| Crystal | Symmetry | System | Functional | Result |
|---|---|---|---|---|
| monoclinic Cu₂AuZnAl | P2₁/m | 197Au Mössbauer spectrum | r2SCAN meta-GGA | quadrupole splitting (Au) 2.14 mm/s; field gradient Vzz (Au) 19.2 ×10²¹ V/m²; field gradient's asymmetry (Au) 0.56 |
| tetragonal Ta₃W₂Ir | P4/mmm | 193Ir Mössbauer spectrum | r2SCAN meta-GGA | quadrupole splitting (Ir) -3.92 mm/s; field gradient Vzz (Ir) -25.4 ×10²¹ V/m²; field gradient's asymmetry (Ir) 0.00 |
| trigonal Mg₆RhAu₂ | P3̄m1 | 197Au Mössbauer spectrum | r2SCAN meta-GGA | quadrupole splitting (Au) -0.25 mm/s; field gradient Vzz (Au) -2.38 ×10²¹ V/m²; field gradient's asymmetry (Au) 0.00 |
| tetragonal Sc₄IrCu₃ | P4/mmm | 193Ir Mössbauer spectrum | r2SCAN meta-GGA | quadrupole splitting (Ir) -0.16 mm/s; field gradient Vzz (Ir) -1.02 ×10²¹ V/m²; field gradient's asymmetry (Ir) 0.00 |
| tetragonal ScTiAu₄Ga₂ | P4/mmm | 197Au Mössbauer spectrum | r2SCAN meta-GGA | quadrupole splitting (Au) 0.13 mm/s; field gradient Vzz (Au) 1.06 ×10²¹ V/m²; field gradient's asymmetry (Au) 0.99 |
| rhombohedral Ni₂IrPt₂ | R3̄m | 193Ir Mössbauer spectrum | r2SCAN meta-GGA | quadrupole splitting (Ir) 0.67 mm/s; field gradient Vzz (Ir) 4.36 ×10²¹ V/m²; field gradient's asymmetry (Ir) 0.00 |
| Hf6AuSn2 | P-62m | 197Au Mössbauer spectrum | r2SCAN meta-GGA | quadrupole splitting (Au) 2.91 mm/s; field gradient Vzz (Au) 27.4 ×10²¹ V/m²; field gradient's asymmetry (Au) 0.00 |
| Ba5Au2Ga2 | Cmce | 197Au Mössbauer spectrum | r2SCAN meta-GGA | quadrupole splitting (Au) 1.64 mm/s; field gradient Vzz (Au) 14.7 ×10²¹ V/m²; field gradient's asymmetry (Au) 0.55 |
| triclinic La₃AuS₆ | P1̄ | 197Au Mössbauer spectrum | r2SCAN+rVV10 | quadrupole splitting (Au) 2.15 mm/s; field gradient Vzz (Au) 19.6 ×10²¹ V/m²; field gradient's asymmetry (Au) 0.46 |
| Ca6IrAu2 | P21/c | 193Ir Mössbauer spectrum | r2SCAN meta-GGA | quadrupole splitting (Ir) 0.68 mm/s; field gradient Vzz (Ir) 4.32 ×10²¹ V/m²; field gradient's asymmetry (Ir) 0.32 |
| orthorhombic Y₂CoIrGa | Imm2 | 193Ir Mössbauer spectrum | r2SCAN meta-GGA | quadrupole splitting (Ir) -4.34 mm/s; field gradient Vzz (Ir) -25.0 ×10²¹ V/m²; field gradient's asymmetry (Ir) 0.89 |
| hexagonal LaIr₂P | P6₂22 | 193Ir Mössbauer spectrum | r2SCAN meta-GGA | quadrupole splitting (Ir) 4.72 mm/s; field gradient Vzz (Ir) 30.0 ×10²¹ V/m²; field gradient's asymmetry (Ir) 0.36 |
| rhombohedral Cs₈Au₃Cl₄F | R3̄m | 197Au Mössbauer spectrum | r2SCAN+rVV10 | quadrupole splitting (Au) -0.19 mm/s; field gradient Vzz (Au) -1.69 ×10²¹ V/m²; field gradient's asymmetry (Au) 0.68 |
| orthorhombic Rh₆IrPt₅ | Immm | 193Ir Mössbauer spectrum | r2SCAN meta-GGA | quadrupole splitting (Ir) 0.14 mm/s |
| tetragonal HfIr₂Pd | P4/mmm | 193Ir Mössbauer spectrum | r2SCAN meta-GGA | quadrupole splitting (Ir) 1.29 mm/s; field gradient Vzz (Ir) 8.19 ×10²¹ V/m²; field gradient's asymmetry (Ir) 0.39 |
| monoclinic Ba₄RhAu | P2₁/c | 197Au Mössbauer spectrum | r2SCAN meta-GGA | quadrupole splitting (Au) 1.41 mm/s; field gradient Vzz (Au) 11.9 ×10²¹ V/m²; field gradient's asymmetry (Au) 0.87 |
| rhombohedral AuIrS₂ | R3̄m | 193Ir Mössbauer spectrum | r2SCAN meta-GGA | quadrupole splitting (Ir) 2.24 mm/s; field gradient Vzz (Ir) 14.6 ×10²¹ V/m²; field gradient's asymmetry (Ir) 0.00 |
| Ba5AuIn4 | P4/mmm | 197Au Mössbauer spectrum | r2SCAN meta-GGA | quadrupole splitting (Au) -0.93 mm/s; field gradient Vzz (Au) -8.77 ×10²¹ V/m²; field gradient's asymmetry (Au) 0.00 |
| orthorhombic IrZn₃ | Pmmn | 193Ir Mössbauer spectrum | r2SCAN meta-GGA | quadrupole splitting (Ir) -0.72 mm/s; field gradient Vzz (Ir) -4.52 ×10²¹ V/m²; field gradient's asymmetry (Ir) 0.45 |
| Ir | P42/mnm | 193Ir Mössbauer spectrum | r2SCAN meta-GGA | quadrupole splitting (Ir) 0.48 mm/s; field gradient Vzz (Ir) 3.10 ×10²¹ V/m²; field gradient's asymmetry (Ir) 0.28 |
| IrPd3In4 | P4/mmm | 193Ir Mössbauer spectrum | r2SCAN meta-GGA | quadrupole splitting (Ir) 0.24 mm/s; field gradient Vzz (Ir) 1.54 ×10²¹ V/m²; field gradient's asymmetry (Ir) 0.00 |
| Gd2BiAuO6 | P-1 | 197Au Mössbauer spectrum | r2SCAN meta-GGA | quadrupole splitting (Au) 1.43 mm/s; field gradient Vzz (Au) 12.6 ×10²¹ V/m²; field gradient's asymmetry (Au) 0.65 |
| orthorhombic LaPd₂Au | Pmma | 197Au Mössbauer spectrum | r2SCAN meta-GGA | quadrupole splitting (Au) -1.52 mm/s; field gradient Vzz (Au) -14.3 ×10²¹ V/m²; field gradient's asymmetry (Au) 0.05 |
| orthorhombic Sr₆Au₂S | Pnnm | 197Au Mössbauer spectrum | r2SCAN meta-GGA | quadrupole splitting (Au) 0.57 mm/s; field gradient Vzz (Au) 5.26 ×10²¹ V/m²; field gradient's asymmetry (Au) 0.29 |